Simulation summary

When BaTe3Tl4 (space group I4/mcm) is calculated with hybrid DFT (HSE06), the calculated minimum direct energy gap is 0.97 eV.
When Ni6Al2B (space group Fm-3m) is calculated with DFT (r2SCAN), the total magnetic moment per atom is 0.00 μB/atom.
When ferric molybdate (space group Pbcn) is calculated with r2SCAN+U, the volume is 16.6 Å³/atom.
When AgNdSe2 (space group P-42_1m) is calculated with r2SCAN+rVV10 (remark: 4f moments left out), the total magnetic moment per atom is 0.00 μB/atom.
We ran r2SCAN+U on F4MnO2Sb (space group P1) and found that its ΔEf is -2.25 eV atom⁻¹.
We ran hybrid DFT (HSE06) on lutetium tantalate (space group P2/c) and found that its calculated minimum direct energy gap is 5.72 eV.
We ran r2SCAN+rVV10 on Ga3PSe3 (space group Pc) and found that its theoretical density is 4.90 g/cc, its decomposition energy (negative if stable) is 4 meV atom⁻¹ and its cohesive energy is 3.60 eV atom⁻¹.
We ran HSEsol on Br3CdK (space group Pnma) and found that its calculated E_gap is 3.99 eV.
When C2UW (space group Pnma) is calculated with DFT (r2SCAN), the energy liberated by reaction with solid H2O is 2.44 eV per molecule.
We ran hybrid DFT (HSE06) on orthorhombic BiSbSe3 (space group Pnma) and found that its calculated minimum direct energy gap is 1.47 eV.
We ran DFT (r2SCAN) on TiCoBe2 (space group R-3m) and found that its total magnetic moment per atom is 0.25 μB/atom.
We ran r2SCAN+rVV10 on Cs4F6Sn (space group Cm) and found that its volume is 24.1 Å³/atom.
When Na11S24Ti2Zr8 (space group C2/m) is calculated with DFT (PBEsol), the theoretical density is 3.25 g/cc and the D(EF) is 0.34 per eV per atom.
We ran r2SCAN+U on iron metagermanate (space group Cc) and found that its calculated E_gap is 0.74 eV.
We ran r2SCAN+rVV10 on Cs2Zn3TeS3 (space group Cm) and found that its volume is 27.4 Å³/atom.
When ordered Cs0.8Rb0.2Br (space group R-3m) is calculated with HSEsol, the calculated E_gap is 5.43 eV.